Calculated properties

BEEF-vdW against the same mixture relaxed again predicts that V3W3Si2 in R32, no. 155 (compare: mixture) has a BEEF-vdW energy relative to the mixture of competing phases of 9 meV/atom. BEEF-vdW against the same mixture relaxed again predicts that Ca2Rh2Sb in C2/c (compare: mixture) has a BEEF-vdW energy relative to the mixture of competing phases of 28 meV/atom. BEEF-vdW against the same mixture relaxed again gives Ta2MnAl3 in R-3m (compare: mixture) a BEEF-vdW energy relative to the mixture of competing phases of -18 meV/atom. BEEF-vdW against the same mixture relaxed again predicts that Sc2Zr2N3 in C2/m (compare: mixture) has a BEEF-vdW energy relative to the mixture of competing phases of 62 meV/atom. BEEF-vdW against the same mixture relaxed again predicts that PdAg2S in Cmcm, no. 63 (compare: mixture) has a BEEF-vdW energy relative to the mixture of competing phases of 35 meV/atom. BEEF-vdW against the same mixture relaxed again gives CsCl-type RuGa (compare: mixture) a BEEF-vdW energy relative to the mixture of competing phases of 5 meV/atom. BEEF-vdW against the same mixture relaxed again predicts that InSb2Se in P4/mmm, no. 123 (compare: mixture) (remark: relaxed again to a volume 8% larger than its try's) has a BEEF-vdW energy relative to the mixture of competing phases of 127 meV/atom. BEEF-vdW against the same mixture relaxed again gives ScHf2N3 in P-3m1, no. 164 (compare: mixture) a BEEF-vdW energy relative to the mixture of competing phases of 10 meV/atom.